Sc₆C₂Bi₃ in I4/mmm, No. 139 by DFT (PBEsol) => bulk modulus 78 GPa
V4Co3Os in Im-3m by DFT-LDA => bulk modulus 262 GPa
ScHfIr₂ in Immm, No. 71 by r2SCAN meta-GGA => bulk modulus 201 GPa
ZnHgGe₂P₃As in P1, No. 1 by DFT (PBEsol) => bulk modulus 76 GPa
Ta3NbPd8 in Immm by DFT (PBEsol) (remark: doubtful: it relaxed to a cell whose proportions differ from the given one's by over 8%) => bulk modulus 228 GPa
ScBiS2 in C2/c by PET-OMAD-S (machine-learned potential) => bulk modulus 63 GPa
Zn2STe in I-42d by PET-MAD-S 1.6+D3(BJ) (machine-learned potential) => bulk modulus 61 GPa
Hf₃TiNi₂Si₄ in Amm2, No. 38 by MACE-MPA-0 (machine-learned potential) => bulk modulus 157 GPa
Sr₂Ag in C2/m, No. 12 by PET-OMAD-S (machine-learned potential) => bulk modulus 17 GPa
MgCr₅TeSe₇ in R3m, No. 160 by SevenNet-0 (machine-learned potential) => bulk modulus 64 GPa
La₃PtTe₂ in I4/mmm, No. 139 by PET-OMat-S (machine-learned potential) => bulk modulus 56 GPa
In₂SSe₂ in C2/m, No. 12 by rVV10 => bulk modulus 19 GPa
MoFe2Co2 in P-1 by r2SCAN meta-GGA => bulk modulus 199 GPa
Ba4Mg3Cd in Im-3m by r2SCAN meta-GGA => bulk modulus 18 GPa
B₅PAs₃Sb in R3m, No. 160 by DFT (PBEsol) => bulk modulus 135 GPa
Sr₃AsBi in Pmmn, No. 59 by DFT (PBEsol) => bulk modulus 34 GPa